{"compound": "tetragonal YC2", "space_group": "I4/mmm", "method": "r2SCAN + SOC", "remark": "not checked against measurements", "product ρλ of resistivity and mean free path (constant mean free path, along a) [×10⁻¹⁶ Ω m²]": 12.6, "product ρλ of resistivity and mean free path (constant mean free path, along c) [×10⁻¹⁶ Ω m²]": 8.18, "product ρλ of resistivity and mean free path (constant mean free path, averaged over directions) [×10⁻¹⁶ Ω m²]": 10.7}
{"compound": "Ga2LiRu", "space_group": "Fm-3m", "system": "structure optimized with r2SCAN", "method": "GGA-PBEsol", "product ρλ of resistivity and mean free path (constant mean free path) [×10⁻¹⁶ Ω m²]": 8.66}
{"compound": "PdSb3Zr2", "space_group": "P-4m2", "system": "structure optimized with r2SCAN", "method": "r2SCAN + SOC", "product ρλ of resistivity and mean free path (constant mean free path, along a) [×10⁻¹⁶ Ω m²]": 15.2, "product ρλ of resistivity and mean free path (constant mean free path, along c) [×10⁻¹⁶ Ω m²]": 76.6, "product ρλ of resistivity and mean free path (constant mean free path, from the conductivity's mean over directions) [×10⁻¹⁶ Ω m²]": 20.7}
{"compound": "L12 Al3Lu", "space_group": "Pm-3m", "system": "r2SCAN structure", "method": "GGA-PBEsol", "product ρλ of resistivity and mean free path (constant mean free path) [×10⁻¹⁶ Ω m²]": 12.6}